We ran r2SCAN meta-GGA on Sr2ZnGe2O7 melilite and found that its magnitude of C_Q(Zn) is 6.20 MHz, its highest NQR transition frequency for Zn is 1.86 MHz, its principal EFG component V_zz at the Ge site is 9.28 ×10²¹ V/m², its (V_xx − V_yy)/V_zz at the Ge site is 0.81, its magnitude of C_Q(Ge) is 44.0 MHz and its highest NQR transition frequency for Ge is 6.93 MHz. When BaGa2Sn3 [#191] is calculated with r2SCAN meta-GGA, the magnitude of C_Q(Ga) is 6.04 MHz, the highest NQR transition frequency for Ga is 3.02 MHz, the principal EFG component V_zz at the Sn site is 7.14 ×10²¹ V/m² and the (V_xx − V_yy)/V_zz at the Sn site is 0.46. When TiTaSe [#129] is calculated with r²SCAN+rVV10, the magnitude of C_Q(Ta) is 1178 MHz, the highest NQR transition frequency for Ta is 252 MHz, the principal EFG component V_zz at the Se site is 5.33 ×10²¹ V/m² and the (V_xx − V_yy)/V_zz at the Se site is 0.00. We ran r²SCAN+U on K2NaCoF6 [Immm] and found that its magnitude of C_Q(Na) is 0.293 MHz, its highest NQR transition frequency for Na is 0.147 MHz, its principal EFG component V_zz at the Co site is 23.7 ×10²¹ V/m², its (V_xx − V_yy)/V_zz at the Co site is 0.08, its magnitude of C_Q(Co) is 240 MHz and its highest NQR transition frequency for Co is 51.4 MHz. We ran r2SCAN meta-GGA on Ir2CrGe [#139] and found that its magnitude of C_Q(Ge) is 5.02 MHz and its highest NQR transition frequency for Ge is 0.837 MHz. We ran r2SCAN meta-GGA on La2Ni3RuGe4 [#115] and found that its magnitude of C_Q(Ru) is 19.1 MHz and its highest NQR transition frequency for Ru is 5.74 MHz. When TaCoSi [#62] is calculated with r2SCAN meta-GGA, the magnitude of C_Q(Co) is 24.0 MHz, the highest NQR transition frequency for Co is 5.12 MHz, the principal EFG component V_zz at the Si site is 1.28 ×10²¹ V/m² and the (V_xx − V_yy)/V_zz at the Si site is 0.59. When V2PdGa [#123] is calculated with r2SCAN meta-GGA, the magnitude of C_Q(Pd) is 173 MHz, the highest NQR transition frequency for Pd is 52.0 MHz, the principal EFG component V_zz at the Ga site is -4.97 ×10²¹ V/m², the (V_xx − V_yy)/V_zz at the Ga site is 0.00, the magnitude of C_Q(Ga) is 20.5 MHz and the highest NQR transition frequency for Ga is 10.3 MHz. When Cs2NaAg3F12 [#148] is calculated with r2SCAN meta-GGA, the magnitude of C_Q(Na) is 1.35 MHz, the highest NQR transition frequency for Na is 0.674 MHz, the principal EFG component V_zz at the Ag site is -20.0 ×10²¹ V/m² and the (V_xx − V_yy)/V_zz at the Ag site is 0.07. We ran r²SCAN+U on ZnNiMnF6 [P-31c] and found that its magnitude of C_Q(Ni) is 0.275 MHz, its highest NQR transition frequency for Ni is 0.138 MHz, its principal EFG component V_zz at the Mn site is 0.183 ×10²¹ V/m², its (V_xx − V_yy)/V_zz at the Mn site is 0.00, its magnitude of C_Q(Mn) is 1.46 MHz and its highest NQR transition frequency for Mn is 0.439 MHz. We ran r2SCAN meta-GGA on Li2AcInO4 [#121] and found that its magnitude of C_Q(O) is 3.38 MHz and its highest NQR transition frequency for O is 1.01 MHz. We ran r2SCAN meta-GGA on GdTaO4 [#88] and found that its magnitude of C_Q(Ta) is 1537 MHz, its highest NQR transition frequency for Ta is 329 MHz, its principal EFG component V_zz at the O site is 1.43 ×10²¹ V/m², its (V_xx − V_yy)/V_zz at the O site is 0.20, its magnitude of C_Q(O) is 0.885 MHz and its highest NQR transition frequency for O is 0.263 MHz. We ran r2SCAN meta-GGA on Ba2CaSbO6 [R-3] and found that its magnitude of C_Q(Ca) is 0.061 MHz, its highest NQR transition frequency for Ca is 0.013 MHz, its principal EFG component V_zz at the Sb site is 0.06 ×10²¹ V/m², its (V_xx − V_yy)/V_zz at the Sb site is 0.00, its magnitude of C_Q(Sb) is 0.744 MHz and its highest NQR transition frequency for Sb is 0.223 MHz. We ran r²SCAN+rVV10 on RbTlMgCl6 [#149] and found that its magnitude of C_Q(Cl) is 22.4 MHz and its highest NQR transition frequency for Cl is 12.0 MHz. When SrCaLa2Se4 [#10] is calculated with r²SCAN+rVV10, the magnitude of C_Q(Ca) is 0.106 MHz and the highest NQR transition frequency for Ca is 0.023 MHz. We ran r2SCAN meta-GGA on TaMoNi6 [#25] and found that its magnitude of C_Q(Mo) is 1.64 MHz and its highest NQR transition frequency for Mo is 0.443 MHz. We ran r²SCAN+rVV10 on K2MgI2Br2 [#12] and found that its magnitude of C_Q(Mg) is 9.42 MHz, its highest NQR transition frequency for Mg is 2.82 MHz, its principal EFG component V_zz at the I site is -17.1 ×10²¹ V/m², its (V_xx − V_yy)/V_zz at the I site is 0.50, its magnitude of C_Q(I) is 285 MHz and its highest NQR transition frequency for I is 81.8 MHz. When La2PdCu3Al4 [#115] is calculated with r2SCAN meta-GGA, the magnitude of C_Q(Pd) is 18.0 MHz and the highest NQR transition frequency for Pd is 5.40 MHz. We ran r2SCAN meta-GGA on YHfSbO6 [P-31c] and found that its magnitude of C_Q(O) is 4.60 MHz and its highest NQR transition frequency for O is 1.34 MHz. When Ta2NiRu [#139] is calculated with r2SCAN meta-GGA, the magnitude of C_Q(Ni) is 2.78 MHz, the highest NQR transition frequency for Ni is 1.39 MHz, the principal EFG component V_zz at the Ru site is -0.55 ×10²¹ V/m², the (V_xx − V_yy)/V_zz at the Ru site is 0.00, the magnitude of C_Q(Ru) is 6.14 MHz and the highest NQR transition frequency for Ru is 1.84 MHz. We ran r2SCAN meta-GGA on Sr2ZnPtO6 [#148] and found that its magnitude of C_Q(Zn) is 1.44 MHz, its highest NQR transition frequency for Zn is 0.432 MHz, its principal EFG component V_zz at the O site is 12.0 ×10²¹ V/m², its (V_xx − V_yy)/V_zz at the O site is 0.04, its magnitude of C_Q(O) is 7.43 MHz and its highest NQR transition frequency for O is 2.23 MHz. When BaCuSeF [#129] is calculated with r2SCAN meta-GGA, the magnitude of C_Q(Cu) is 5.31 MHz, the highest NQR transition frequency for Cu is 2.65 MHz, the principal EFG component V_zz at the Se site is -1.82 ×10²¹ V/m², the (V_xx − V_yy)/V_zz at the Se site is 0.00, the principal EFG component V_zz at the F site is 0.96 ×10²¹ V/m² and the (V_xx − V_yy)/V_zz at the F site is 0.00. We ran r2SCAN meta-GGA on NaBaPdF6 [#5] and found that its magnitude of C_Q(Ba) is 35.8 MHz and its highest NQR transition frequency for Ba is 18.8 MHz. When TlAgBaCl6 [#149] is calculated with r²SCAN+rVV10, the magnitude of C_Q(Ba) is 4.62 MHz, the highest NQR transition frequency for Ba is 2.31 MHz, the principal EFG component V_zz at the Cl site is 12.1 ×10²¹ V/m², the (V_xx − V_yy)/V_zz at the Cl site is 0.52, the magnitude of C_Q(Cl) is 23.9 MHz and the highest NQR transition frequency for Cl is 12.5 MHz. When MgAlCrS4 [#74] is calculated with r2SCAN meta-GGA, the magnitude of C_Q(Al) is 1.12 MHz, the highest NQR transition frequency for Al is 0.336 MHz, the principal EFG component V_zz at the Cr site is -0.76 ×10²¹ V/m², the (V_xx − V_yy)/V_zz at the Cr site is 0.40, the magnitude of C_Q(Cr) is 2.77 MHz and the highest NQR transition frequency for Cr is 1.42 MHz. We ran r²SCAN+rVV10 on La6SbP3S2 [#12] and found that its magnitude of C_Q(S) is 0.683 MHz and its highest NQR transition frequency for S is 0.389 MHz. When LiLu(CN2)2 [#60] is calculated with r2SCAN meta-GGA, the magnitude of C_Q(Lu) is 782 MHz, the highest NQR transition frequency for Lu is 167 MHz, the principal EFG component V_zz at the C site is -4.23 ×10²¹ V/m² and the (V_xx − V_yy)/V_zz at the C site is 0.03. When RuPd3As2 [#72] is calculated with r2SCAN meta-GGA, the magnitude of C_Q(As) is 104 MHz and the highest NQR transition frequency for As is 56.3 MHz. When La2MgSnC [#123] is calculated with r2SCAN meta-GGA, the magnitude of C_Q(Mg) is 21.8 MHz, the highest NQR transition frequency for Mg is 6.55 MHz, the principal EFG component V_zz at the Sn site is -4.85 ×10²¹ V/m², the (V_xx − V_yy)/V_zz at the Sn site is 0.00, the principal EFG component V_zz at the C site is 2.06 ×10²¹ V/m² and the (V_xx − V_yy)/V_zz at the C site is 0.00. We ran r2SCAN meta-GGA on LiScCr2O8 [#119] and found that its magnitude of C_Q(Sc) is 14.3 MHz and its highest NQR transition frequency for Sc is 3.06 MHz. We ran r2SCAN meta-GGA on Ti3NbGa2 [P-3m1] and found that its magnitude of C_Q(Ga) is 8.46 MHz and its highest NQR transition frequency for Ga is 4.23 MHz. When SrNiF6 [#166] is calculated with r²SCAN+U, the magnitude of C_Q(Ni) is 2.93 MHz, the highest NQR transition frequency for Ni is 1.46 MHz, the principal EFG component V_zz at the F site is 22.0 ×10²¹ V/m² and the (V_xx − V_yy)/V_zz at the F site is 0.23.